crystal & system & functional & remark & energy change on moving the solute from an interstitial site in bulk Si to the segregation site [eV] \\
\hline
interstitial F at the Σ3 (111)[1-10] symmetric tilt grain boundary in diamond-cubic Si & most stable interstitial site, charge +1, one solute atom per 1.16 nm² & r2SCAN meta-GGA & not checked against measurements; no finite-size charge correction & -0.08 \\